Computed values

r²SCAN run on amorphous InGaZnO4 (cooled at 3 K/ps), O atom (bonded to 1 In, 1 Ga and 2 Zn; 3.68 Å from the defect) at interstitial H (charge +1; as a hydroxyl; nearest metals Zn at 2.5 Å, In at 2.6 Å, Ga at 2.9 Å, Zn at 2.9 Å and Zn at 3.1 Å) (remark: such values missed their lab check; a learned potential made the glass; includes a lasting rearrangement of the glass) finished: nuclear quadrupole coupling constant C_Q of ¹⁷O = -1.76 MHz, quadrupole asymmetry parameter η = 0.84